Computed values

We ran r2SCAN on CuMn2IO6 (R3, no. 146) and found that its density is 5.742 g cm⁻³, its mean nearest-neighbour distance is 1.967 Å, its lattice parameter a is 5.319 Å, its cell length c is 14.04 Å and its mean bond length between the Mn site and its 6 nearest neighbours is 2.041 Å.